DFT results

compound	method	remark	thermal conductivity at 300 K from Allen-Feldman theory [W m⁻¹ K⁻¹]	Dth at 300 K [mm²/s]
Hf11.2Al10.9Ti7.6Y6.5O63.8 glass	r2SCAN+rVV10	a learned potential made the glass; this method failed its lab check; its conductivities tend to be low	0.927	0.365
amorphous C61B25H14 at 2.478 g/cm³	r2SCAN+rVV10	a learned potential made the glass; this method failed its lab check; its conductivities tend to be low	1.68	0.762
amorphous Si60B26Al14 oxide	r2SCAN+rVV10	a learned potential made the glass; this method failed its lab check; its conductivities tend to be low	0.798	0.477
germanium-selenium-sulfur glass (5 at.% Ge, 63 at.% Se and 32 at.% S)	r2SCAN+rVV10	a learned potential made the glass; this method failed its lab check; its conductivities tend to be low	0.122	0.0947
Zr22.8Sc7.6Al2.1Nb2.1O65.4 glass	r2SCAN+rVV10	a learned potential made the glass; this method failed its lab check; its conductivities tend to be low	1.11	0.434
Ta13.1Ti8.4Zr6.5Hf3.1O68.8 glass	r2SCAN+rVV10	a learned potential made the glass; this method failed its lab check; its conductivities tend to be low	0.813	0.339
SiN:H glass (57 at.% Si, 17 at.% N and 26 at.% H, ρ = 2.455 g/cm³)	r2SCAN+rVV10	a learned potential made the glass; this method failed its lab check; its conductivities tend to be low	0.703	0.359
Zn17.7Sn8.9In6.6W5.4O61.5 glass	r2SCAN+rVV10	a learned potential made the glass; this method failed its lab check; its conductivities tend to be low	0.710	0.282